Relaxed structures from a DFT study of interstitial He at the 90° Shockley partial in Si (Fd-3m)

They can include metastable forms and reference structures, such as a clean host or a free molecule. Learned potentials proposed many of the starting structures, and made any amorphous part.

The defect in the dipole's cell (HeSi576), relaxed in r2SCAN:
577
Lattice="18.8433 -18.9121 -0.0004 21.0148 18.9121 -0.0003 0 0 15.3992" pbc="T T T"
Si 16.451 -13.005 0.036
Si 23.091 -12.981 0.042
Si 18.667 -12.21 0.033
Si 25.264 -12.137 0.041
Si 11.93 -9.853 0.024
Si 25.247 -9.796 -0.002
Si 7.475 -6.651 0.045
Si 9.707 -5.789 0.041
Si 30.669 3.468 0.021
Si 30.697 5.853 0.02
Si 32.943 6.66 0.029
Si 26.251 9.062 0.001
Si 28.49 9.864 0.028
Si 15.188 12.157 0.048
Si 21.764 12.203 0.028
Si 17.379 12.944 0.011
Si 23.976 12.997 0.039
Si 17.311 15.278 0.029
Si 21.01 -16.15 0.086
Si 16.547 -15.365 0.075
Si 9.698 -3.372 0.062
Si 31.956 -2.847 0.144
Si 5.076 -2.746 0.096
Si 38.086 -0.407 0.096
Si 35.88 0.375 0.074
Si 35.356 2.71 0.08
Si 8.644 2.9 0.127
Si 4.343 3.575 0.093
Si 23.882 15.357 0.074
Si 19.466 16.139 0.061
Si 4.743 -0.391 0.245
Si 2.488 0.403 0.167
Si 9.089 0.621 0.526
Si 32.539 -0.619 0.687
Si 11.357 0.628 1.424
Si 15.739 -0.4 1.698
Si 24.645 0.405 1.747
Si 19.894 -3.553 1.841
Si 13.149 -3.478 1.823
Si 15.448 -2.746 1.825
Si 22.129 -2.743 1.841
Si 34.672 -0.616 1.804
Si 22.391 -0.391 1.781
Si 28.922 -0.423 1.756
Si 17.999 0.389 1.767
Si 18.277 2.738 1.827
Si 24.947 2.752 1.848
Si 11.771 2.911 1.787
Si 20.512 3.543 1.843
Si 13.986 3.595 1.81
Si 15.27 -12.267 1.949
Si 15.27 -9.88 1.921
Si 21.953 -9.84 1.921
Si 28.522 -9.792 1.878
Si 17.507 -9.083 1.915
Si 24.151 -9.023 1.917
Si 30.742 -6.777 1.88
Si 17.549 -6.713 1.878
Si 24.182 -6.676 1.885
Si 13.085 -5.859 1.876
Si 19.784 -5.915 1.876
Si 26.391 -5.886 1.873
Si 26.479 -3.539 1.855
Si 28.694 -2.78 1.884
Si 27.24 3.499 1.859
Si 14.049 5.935 1.852
Si 20.626 5.901 1.877
Si 27.321 5.876 1.895
Si 16.257 6.695 1.876
Si 22.857 6.698 1.887
Si 9.684 6.804 1.867
Si 16.285 9.038 1.917
Si 22.898 9.06 1.92
Si 11.902 9.817 1.875
Si 18.484 9.836 1.919
Si 25.128 9.85 1.931
Si 17.693 -16.158 1.999
Si 19.889 -15.354 2.002
Si 19.785 -12.998 1.962
Si 21.984 -12.196 1.961
Si 10.811 -9.03 1.95
Si 10.828 -6.625 1.954
Si 32.932 -6.019 1.995
Si 6.321 -5.884 1.976
Si 6.251 -3.512 2.01
Si 35.089 -2.906 1.975
Si 8.471 -2.649 2.023
Si 31.7 2.658 2.011
Si 5.437 2.769 2.028
Si 34.052 3.388 1.972
Si 7.565 3.664 2.039
Si 34.043 5.804 1.953
Si 7.507 5.996 1.97
Si 29.579 6.643 1.96
Si 29.602 9.043 1.956
Si 18.457 12.186 1.954
Si 25.11 12.219 1.96
Si 20.652 12.989 1.96
Si 20.554 15.343 1.993
Si 22.745 16.146 2.007
Si 32.916 -3.698 2.076
Si 1.423 -0.406 2.091
Si 39.029 0.395 2.07
Si 5.808 0.422 2.195
Si 31.115 0.347 2.253
Si 8.088 -0.311 2.384
Si 12.373 -0.306 3.419
Si 14.665 0.402 3.598
Si 27.81 0.369 3.642
Si 12.028 -2.649 3.74
Si 19.07 -0.407 3.701
Si 25.596 -0.395 3.714
Si 21.321 0.403 3.716
Si 14.991 2.746 3.728
Si 10.77 3.761 3.737
Si 18.625 -9.864 3.842
Si 25.226 -9.822 3.846
Si 14.161 -9.064 3.841
Si 20.842 -9.063 3.839
Si 27.423 -9.044 3.805
Si 14.196 -6.68 3.804
Si 20.876 -6.704 3.805
Si 27.428 -6.724 3.796
Si 29.647 -6.047 3.797
Si 16.449 -5.913 3.798
Si 23.09 -5.897 3.804
Si 29.662 -3.741 3.79
Si 16.549 -3.548 3.756
Si 23.187 -3.543 3.772
Si 18.809 -2.76 3.762
Si 25.403 -2.749 3.767
Si 28.304 2.694 3.819
Si 21.593 2.753 3.768
Si 17.214 3.532 3.756
Si 23.85 3.549 3.778
Si 17.321 5.888 3.797
Si 23.961 5.911 3.81
Si 10.777 6.066 3.78
Si 12.995 6.743 3.781
Si 19.536 6.688 3.806
Si 26.213 6.685 3.826
Si 19.575 9.044 3.841
Si 13 9.065 3.804
Si 21.788 9.844 3.85
Si 21.005 -16.156 3.934
Si 16.502 -15.392 3.898
Si 16.426 -13.026 3.875
Si 23.081 -12.993 3.891
Si 18.647 -12.227 3.875
Si 25.253 -12.156 3.889
Si 11.924 -9.867 3.87
Si 7.477 -6.653 3.896
Si 9.709 -5.79 3.891
Si 9.701 -3.374 3.911
Si 5.075 -2.749 3.947
Si 37.828 -0.423 3.926
Si 35.482 0.321 3.876
Si 35.287 2.698 3.887
Si 4.337 3.567 3.942
Si 30.678 5.825 3.915
Si 32.928 6.639 3.882
Si 26.251 9.063 3.854
Si 15.204 9.816 3.852
Si 28.49 9.862 3.883
Si 15.181 12.144 3.91
Si 21.762 12.203 3.882
Si 17.357 12.964 3.892
Si 23.975 12.996 3.89
Si 17.28 15.308 3.945
Si 23.88 15.355 3.926
Si 19.434 16.15 3.92
Si 31.785 -2.864 3.986
Si 2.488 0.4 4.018
Si 8.645 2.899 3.975
Si 30.634 3.427 3.958
Si 4.745 -0.393 4.097
Si 31.172 -0.615 4.421
Si 9.095 0.621 4.373
Si 11.361 0.629 5.273
Si 28.957 -0.643 5.383
Si 15.739 -0.401 5.55
Si 17.999 0.387 5.622
Si 24.583 0.418 5.649
Si 11.771 2.912 5.637
Si 28.52 -9.793 5.728
Si 30.737 -6.785 5.732
Si 17.556 -6.703 5.728
Si 24.153 -6.708 5.734
Si 13.086 -5.862 5.725
Si 19.788 -5.911 5.727
Si 26.356 -5.942 5.719
Si 19.893 -3.552 5.695
Si 26.405 -3.611 5.696
Si 13.151 -3.48 5.673
Si 28.611 -2.931 5.687
Si 15.449 -2.748 5.675
Si 22.126 -2.744 5.697
Si 22.353 -0.391 5.662
Si 18.277 2.736 5.679
Si 24.929 2.761 5.715
Si 20.512 3.541 5.697
Si 27.218 3.519 5.741
Si 13.985 3.596 5.66
Si 14.048 5.935 5.702
Si 20.626 5.899 5.728
Si 16.257 6.693 5.728
Si 22.857 6.697 5.74
Si 9.684 6.803 5.717
Si 11.903 9.812 5.73
Si 17.662 -16.162 5.829
Si 19.867 -15.365 5.841
Si 13.079 -13.036 5.807
Si 19.77 -13.009 5.806
Si 15.305 -12.226 5.798
Si 21.97 -12.21 5.807
Si 15.288 -9.854 5.769
Si 21.937 -9.856 5.77
Si 17.52 -9.067 5.763
Si 10.813 -9.035 5.8
Si 24.133 -9.049 5.766
Si 10.83 -6.628 5.802
Si 32.915 -5.979 5.824
Si 6.324 -5.886 5.825
Si 34.157 3.5 5.828
Si 27.313 5.89 5.761
Si 7.506 5.995 5.82
Si 29.573 6.649 5.831
Si 16.284 9.034 5.771
Si 29.601 9.046 5.815
Si 22.899 9.059 5.77
Si 18.483 9.834 5.772
Si 25.129 9.849 5.783
Si 18.453 12.185 5.809
Si 25.113 12.218 5.81
Si 20.644 12.998 5.807
Si 20.546 15.356 5.843
Si 32.853 -3.645 5.898
Si 6.255 -3.514 5.857
Si 34.987 -2.776 5.852
Si 8.474 -2.649 5.871
Si 1.367 -0.408 5.901
Si 34.559 -0.434 5.936
Si 38.938 0.384 5.857
Si 31.923 2.67 5.873
Si 5.44 2.769 5.875
Si 7.567 3.664 5.887
Si 22.739 16.15 5.852
Si 5.82 0.424 6.038
Si 8.096 -0.311 6.232
Si 32.284 0.332 6.22
Si 12.374 -0.306 7.27
Si 28.013 0.313 7.365
Si 25.724 -0.399 7.506
Si 14.665 0.403 7.45
Si 27.426 -6.729 7.647
Si 16.452 -5.911 7.649
Si 29.649 -3.745 7.629
Si 16.549 -3.547 7.609
Si 23.195 -3.537 7.626
Si 18.81 -2.76 7.617
Si 25.415 -2.746 7.613
Si 12.029 -2.649 7.589
Si 19.059 -0.407 7.565
Si 21.303 0.405 7.589
Si 14.988 2.748 7.579
Si 28.377 2.661 7.625
Si 21.589 2.754 7.626
Si 17.212 3.53 7.607
Si 23.845 3.554 7.643
Si 10.77 3.762 7.588
Si 17.32 5.884 7.646
Si 10.777 6.067 7.631
Si 12.996 6.743 7.633
Si 16.448 -13 7.728
Si 23.078 -12.994 7.737
Si 18.664 -12.211 7.727
Si 25.251 -12.158 7.738
Si 11.928 -9.859 7.723
Si 18.635 -9.85 7.694
Si 25.224 -9.825 7.696
Si 14.167 -9.058 7.692
Si 20.85 -9.056 7.691
Si 27.421 -9.048 7.657
Si 7.478 -6.651 7.748
Si 14.198 -6.676 7.655
Si 20.882 -6.697 7.658
Si 29.646 -6.049 7.65
Si 23.096 -5.893 7.656
Si 9.711 -5.791 7.74
Si 23.958 5.915 7.667
Si 19.535 6.686 7.656
Si 26.209 6.692 7.686
Si 32.944 6.652 7.734
Si 19.576 9.041 7.688
Si 13.001 9.064 7.657
Si 26.251 9.068 7.709
Si 15.198 9.836 7.694
Si 21.787 9.846 7.696
Si 28.491 9.866 7.738
Si 15.169 12.172 7.742
Si 21.763 12.206 7.724
Si 17.347 12.992 7.729
Si 23.976 13 7.735
Si 20.999 -16.156 7.771
Si 16.544 -15.361 7.758
Si 9.702 -3.375 7.76
Si 31.777 -2.876 7.843
Si 5.078 -2.745 7.789
Si 37.929 -0.402 7.823
Si 2.475 0.399 7.825
Si 35.66 0.389 7.834
Si 35.343 2.748 7.764
Si 8.645 2.9 7.826
Si 30.714 3.377 7.781
Si 4.333 3.566 7.785
Si 30.708 5.795 7.752
Si 17.25 15.345 7.768
Si 23.885 15.359 7.767
Si 19.426 16.155 7.771
Si 4.737 -0.391 7.921
Si 9.098 0.623 8.222
Si 31.33 -0.597 8.266
Si 11.361 0.63 9.123
Si 29.069 -0.61 9.199
Si 15.733 -0.401 9.405
Si 26.44 -3.583 9.543
Si 13.149 -3.479 9.524
Si 19.901 -3.546 9.547
Si 28.655 -2.893 9.535
Si 15.448 -2.747 9.527
Si 22.138 -2.74 9.549
Si 22.41 -0.39 9.494
Si 17.991 0.388 9.481
Si 24.674 0.403 9.458
Si 18.271 2.736 9.532
Si 11.771 2.913 9.488
Si 20.505 3.542 9.549
Si 13.984 3.6 9.512
Si 15.295 -9.845 9.621
Si 21.949 -9.844 9.621
Si 28.521 -9.792 9.58
Si 17.527 -9.06 9.615
Si 24.145 -9.036 9.617
Si 30.743 -6.78 9.586
Si 17.561 -6.697 9.58
Si 24.169 -6.692 9.585
Si 13.087 -5.86 9.576
Si 19.795 -5.905 9.579
Si 26.376 -5.92 9.57
Si 24.966 2.75 9.551
Si 27.269 3.487 9.56
Si 14.047 5.94 9.556
Si 20.624 5.899 9.578
Si 27.333 5.868 9.597
Si 16.255 6.698 9.572
Si 22.852 6.702 9.591
Si 9.684 6.804 9.568
Si 16.283 9.04 9.609
Si 22.898 9.063 9.618
Si 11.905 9.816 9.583
Si 18.482 9.84 9.612
Si 25.126 9.857 9.632
Si 18.456 12.192 9.639
Si 17.702 -16.144 9.685
Si 19.896 -15.349 9.693
Si 13.09 -13.022 9.663
Si 19.788 -12.994 9.657
Si 15.318 -12.215 9.651
Si 21.985 -12.198 9.658
Si 10.816 -9.031 9.651
Si 10.83 -6.625 9.654
Si 32.923 -5.975 9.677
Si 6.321 -5.877 9.672
Si 6.254 -3.507 9.704
Si 35.004 -2.769 9.705
Si 8.474 -2.647 9.719
Si 39.064 0.412 9.709
Si 31.962 2.647 9.736
Si 5.433 2.77 9.722
Si 34.181 3.518 9.688
Si 7.562 3.664 9.736
Si 7.505 5.996 9.67
Si 29.594 6.628 9.668
Si 29.609 9.034 9.66
Si 25.111 12.225 9.657
Si 20.652 12.994 9.651
Si 20.559 15.349 9.679
Si 22.751 16.15 9.694
Si 32.866 -3.64 9.754
Si 1.444 -0.4 9.751
Si 34.636 -0.42 9.811
Si 5.809 0.423 9.875
Si 8.088 -0.309 10.073
Si 32.358 0.312 10.138
Si 12.367 -0.306 11.121
Si 28.08 0.322 11.208
Si 14.658 0.403 11.301
Si 12.026 -2.649 11.44
Si 19.082 -0.406 11.407
Si 25.777 -0.393 11.352
Si 21.34 0.402 11.423
Si 14.987 2.747 11.428
Si 10.768 3.764 11.438
Si 18.645 -9.84 11.545
Si 25.231 -9.816 11.548
Si 14.172 -9.053 11.543
Si 20.86 -9.047 11.542
Si 27.428 -9.036 11.509
Si 14.2 -6.672 11.506
Si 20.893 -6.689 11.509
Si 27.438 -6.715 11.5
Si 29.659 -6.031 11.504
Si 16.455 -5.907 11.499
Si 23.109 -5.883 11.507
Si 29.673 -3.724 11.486
Si 16.553 -3.544 11.459
Si 23.216 -3.527 11.476
Si 18.815 -2.757 11.466
Si 25.443 -2.735 11.465
Si 28.404 2.668 11.478
Si 21.597 2.753 11.466
Si 17.209 3.535 11.457
Si 23.855 3.547 11.472
Si 17.318 5.891 11.494
Si 23.963 5.91 11.508
Si 10.776 6.07 11.483
Si 19.534 6.687 11.502
Si 26.214 6.686 11.517
Si 12.993 6.753 11.487
Si 19.577 9.041 11.53
Si 12.999 9.077 11.515
Si 26.251 9.066 11.549
Si 15.205 9.827 11.539
Si 21.788 9.846 11.545
Si 21.009 -16.15 11.63
Si 16.574 -15.344 11.61
Si 16.466 -12.986 11.58
Si 23.085 -12.987 11.591
Si 18.679 -12.199 11.579
Si 25.257 -12.151 11.59
Si 11.932 -9.852 11.575
Si 7.475 -6.646 11.591
Si 9.708 -5.788 11.59
Si 9.699 -3.372 11.611
Si 5.08 -2.744 11.64
Si 38.044 -0.398 11.638
Si 35.827 0.42 11.616
Si 35.385 2.762 11.609
Si 30.749 3.374 11.636
Si 4.341 3.572 11.64
Si 30.722 5.795 11.603
Si 32.954 6.661 11.588
Si 28.489 9.871 11.574
Si 15.189 12.157 11.582
Si 21.766 12.204 11.572
Si 17.367 12.978 11.569
Si 23.978 13 11.585
Si 17.29 15.326 11.597
Si 23.888 15.358 11.616
Si 19.459 16.15 11.607
Si 31.809 -2.875 11.712
Si 2.513 0.408 11.688
Si 8.641 2.902 11.675
Si 4.76 -0.388 11.78
Si 9.084 0.622 12.072
Si 31.409 -0.6 12.214
Si 11.351 0.628 12.973
Si 29.099 -0.589 13.08
Si 15.737 -0.4 13.248
Si 22.429 -0.388 13.341
Si 17.998 0.39 13.318
Si 24.701 0.403 13.304
Si 11.768 2.91 13.336
Si 28.527 -9.779 13.433
Si 17.565 -6.692 13.429
Si 24.18 -6.683 13.438
Si 13.086 -5.859 13.426
Si 19.799 -5.901 13.428
Si 26.388 -5.906 13.424
Si 26.461 -3.569 13.4
Si 13.149 -3.478 13.374
Si 19.908 -3.543 13.395
Si 28.68 -2.865 13.392
Si 15.448 -2.746 13.375
Si 22.147 -2.736 13.396
Si 18.276 2.739 13.377
Si 24.957 2.754 13.39
Si 20.512 3.544 13.392
Si 27.244 3.503 13.386
Si 13.982 3.596 13.36
Si 14.047 5.935 13.402
Si 20.626 5.902 13.425
Si 27.324 5.88 13.435
Si 16.255 6.698 13.424
Si 22.857 6.698 13.436
Si 9.687 6.813 13.42
Si 11.905 9.843 13.442
Si 17.699 -16.147 13.547
Si 13.11 -13.009 13.514
Si 19.789 -12.992 13.512
Si 15.332 -12.205 13.503
Si 21.987 -12.194 13.511
Si 15.302 -9.837 13.473
Si 21.954 -9.84 13.473
Si 17.532 -9.054 13.466
Si 10.814 -9.027 13.5
Si 24.151 -9.027 13.469
Si 30.75 -6.743 13.451
Si 10.829 -6.622 13.504
Si 32.953 -5.998 13.518
Si 6.321 -5.882 13.523
Si 35.064 -2.791 13.525
Si 34.872 -0.421 13.544
Si 34.224 3.534 13.54
Si 7.509 6.002 13.522
Si 29.578 6.659 13.491
Si 16.284 9.04 13.462
Si 22.898 9.06 13.467
Si 29.602 9.054 13.496
Si 18.488 9.826 13.458
Si 25.128 9.85 13.479
Si 18.468 12.171 13.481
Si 25.111 12.22 13.508
Si 20.657 12.989 13.501
Si 20.568 15.344 13.529
Si 22.758 16.15 13.546
Si 19.894 -15.348 13.552
Si 32.932 -3.676 13.585
Si 6.251 -3.51 13.557
Si 8.471 -2.647 13.571
Si 1.466 -0.398 13.605
Si 39.097 0.414 13.565
Si 32.021 2.678 13.595
Si 5.438 2.773 13.577
Si 7.566 3.669 13.589
Si 5.808 0.425 13.742
Si 8.086 -0.31 13.933
Si 32.696 0.363 13.906
Si 12.369 -0.306 14.968
Si 28.064 0.333 15.103
Si 14.662 0.403 15.147
He 30.488 0.863 15.06
Si 19.074 -0.405 15.248
Si 25.769 -0.4 15.223
Si 16.452 -5.909 15.348
Si 16.551 -3.545 15.306
Si 23.213 -3.53 15.326
Si 18.811 -2.757 15.311
Si 25.44 -2.739 15.319
Si 12.026 -2.649 15.289
Si 21.327 0.404 15.257
Si 14.99 2.747 15.276
Si 28.35 2.704 15.307
Si 21.597 2.755 15.314
Si 17.212 3.534 15.304
Si 23.855 3.548 15.321
Si 10.769 3.761 15.288
Si 17.32 5.889 15.344
Si 10.777 6.066 15.33
Si 12.996 6.744 15.332
Si 18.637 -9.849 15.396
Si 14.167 -9.055 15.393
Si 20.853 -9.051 15.392
Si 27.447 -9.001 15.36
Si 14.199 -6.674 15.356
Si 20.889 -6.693 15.358
Si 27.475 -6.666 15.353
Si 23.105 -5.885 15.356
Si 29.693 -5.921 15.367
Si 29.743 -3.572 15.367
Si 23.962 5.91 15.357
Si 19.536 6.689 15.354
Si 26.214 6.683 15.369
Si 19.576 9.045 15.387
Si 13.004 9.065 15.355
Si 15.205 9.826 15.396
Si 21.789 9.844 15.396
